## U₃Al₂Si₃ (space group I4cm, #108), Nb_U center (10-fold site), sublattice concentration 1/12
AM05 results
remark: doubtful: it includes the strain energy of another functional's geometry
substitution energy: -1.25 eV

## Mg2SnSiN4 (space group P21), As substituting for N (site 4 of 4), 1 in 16
r2SCAN+D3(BJ) results
substitution energy: 2.52 eV

## CsCl-type CoSi (space group Pm3̄m, #221), W_Co center, sublattice concentration 1/16
r2SCAN+rVV10 results
substitution energy: 1.27 eV

## Ba₂SrGa (space group P4/mmm, #123), K_Ba center, sublattice concentration 1/16
SevenNet-0 (machine-learned potential) results
substitution energy: 0.73 eV

## Co₂B (space group I4/mcm, #140), Au_Co center, sublattice concentration 1/16
PBEsol results
substitution energy: 2.10 eV

## YSc₂Rh₃ (space group P4/mmm, #123), Ir_Rh center (13-fold site), sublattice concentration 1/12
r2SCAN+D3(BJ) results
substitution energy: -0.10 eV

## Cr3Si-type Ti₃Pt, Lu_Pt center, sublattice concentration 1/8
rev-vdW-DF2 results
remark: doubtful: it includes the strain energy of another functional's geometry
substitution energy: 4.28 eV

## Sc3InN4 (space group Pmmn), Sn substituting for Sc (site 2 of 3), 1 in 12
r²SCAN results
substitution energy: 5.35 eV

## Y₄Se₃S (space group Pm3̄m, #221), La_Y center (next to 6 Se), sublattice concentration 1/16
PET-MAD-S 1.6 (machine-learned potential) results
substitution energy: -0.20 eV

## HgAt₂ (space group P4₂/nmc, #137), In_Hg center, sublattice concentration 1/8
r2SCAN+D4 results
substitution energy: -0.15 eV

## In₂AlPSb₂ (space group Cm, #8), Mg_Al center (next to 2 P and 2 Sb), sublattice concentration 1/6
HSE06 results
remark: doubtful: it includes the strain energy of another functional's geometry
substitution energy: 0.09 eV

## Y₈Sb₃Te₄ (space group C2/m, #12), Se_Te center (site 3 of 3), sublattice concentration 1/8
LDA results
remark: doubtful: it includes the strain energy of another functional's geometry
substitution energy: -0.93 eV

## Rb₂Pt₃Se₄ (space group Fmmm, #69), Ba_Rb center, sublattice concentration 1/8
HSE06 results
substitution energy: 0.02 eV

## RbAcIn₂Br₆ (space group R3, #146), Tl_In center (site 1 of 2), sublattice concentration 1/6
PET-OMat-S (machine-learned potential) results
substitution energy: -0.43 eV

## GaAl₂Te₃ (space group C2/m, #12), Cd_Al center (next to 1 Al and 3 Te), sublattice concentration 1/12
rev-vdW-DF2 results
remark: doubtful: it includes the strain energy of another functional's geometry
substitution energy: 0.80 eV

## ScRh₂Pt (space group P4/mmm, #123), Zr_Sc center, sublattice concentration 1/8
PBEsol results
substitution energy: -0.35 eV